Calculated properties

[DFT (PBEsol)] lattice diffusion of Ti in fcc Al (remark: the same calculation in r2SCAN missed its lab check): Ti_Al–V_Al pair migration barrier = 1.58 eV